Simulation summary

binary-encounter-Bethe (BEB) theory on G0W0 levels//ωB97X-D3(BJ) gives gaseous NbH2 (name: niobium dihydride) (remark: not checked against measurements) a total electron ionization cross section at 50 eV of 7.82 Å², a total electron ionization cross section at 70 eV of 7.73 Å², a total electron ionization cross section at 100 eV of 7.18 Å², a total electron ionization cross section at 200 eV of 5.39 Å², a total electron ionization cross section at 500 eV of 3.05 Å² and a total electron ionization cross section at 1000 eV of 1.83 Å².